| compound | symmetry | system | functional | remark | IP [eV] |
|---|---|---|---|---|---|
| InAlS3 | R-3 | (10-10) surface, 5.5 Å film | PBE+D3 | - | 6.4 |
| HfTiO4 | P21/m | (010) surface, 7.3 Å film | SCAN | doubtful: the cells may differ in a second way, such as a distortion that only some of them made, so their differences needn't come from the stated change | 7.8 |
| HfPtS₂Se₂ | Pm, no. 6 | two-dimensional crystal, thickness of 2 layers | r2SCAN meta-GGA | doubtful | 6.1 |
| tetragonal GeO₂ (001) surface | - | 8.7 Å thick layer | DFT (PBEsol) | - | 6.9 |